First-principles data

Calculations on an F atom (bonded to Si; accepting an H bond from N) of intact adsorbed SiF4 on aminated monoclinic HfO2(001), with 3.8 bridging NH2 and 3.8 bridging OH per nm² (coverage 0.95 per nm²) with r²SCAN ΔSCF on r²SCAN+rVV10 geometries (remark: its lab check passed, but had no case like this; the surface is metastable, as it has a lower form) yield a F 1s core ionization energy (relative to the vacuum level of the surface with no adsorbate, calibrated using one experimental peak) of 690.84 eV.